DFT results

LiLuNiGe [F-43m, no. 216] | DFT-r2SCAN | unit-cell parameter a 6.167 Å
Sc4C3 [I-43d, no. 220], Pb_Sc, 1 in 16 | DFT-r2SCAN | unit-cell parameter a 7.252 Å | average distance from the dopant site to its 3 nearest neighbors 2.341 Å | ΔV/V (per-atom volumes) 1.976 %